First-principles data

(1̄11)-oriented monoclinic HfO₂ with a hydroxylated surface holding 2.3 terminal OH, 2.3 bridged OH and 2.3 H₂O per square nanometre, N atom (in C8H25N4Sn; bonded to 2 C and Sn; one of 2 alike) of reacted Sn(NMe2)4 (turned into C8H25N4Sn (with H from the slab, on Hf and O)), coverage 0.76 per nm²
functional: HSE06 ΔSCF on r²SCAN+rVV10 geometries
remark: its lab check passed, but had no case like this; other products may be lower
core-level N 1s binding energy (from the vacuum level of the adsorbate-free surface, calibrated to one measured line): 402.56 eV